HfVO4 in P-4m2; PBEsol; calculated band-gap energy: 0.00 eV
Zr4SSe7 in C2; PBE (remark: doubtful); directionally averaged hole effective mass (harmonic mean): 2.424 m_0
CuBiO2 in P4mm; PBE+D3(BJ); E_f: -0.70 eV/atom
TiSi4C5 in P3m1; PET-OMat-S (machine-learned potential); single-crystal elastic constant C44: 56.31 GPa